WMoN2 (P3m1), (11-20) surface, 7.4 Å film; SevenNet-l3i5 (machine-learned potential); E_surf 1.35 J m⁻²
FeLaSi(100) surface (No. 129), 12.1 Å film; DFT-PBEsol (remark: doubtful); E_surf 1.57 J m⁻²
NbO₆Sr₂Ti(100) surface (No. 87), 8.5 Å film; SevenNet-l3i5 (machine-learned potential); E_surf 1.01 J m⁻²
B₂NP(112̄0) surface (No. 160), 10.2 Å film; DFT-PBEsol (remark: doubtful: it includes the strain energy of another functional's geometry); E_surf 0.62 J m⁻²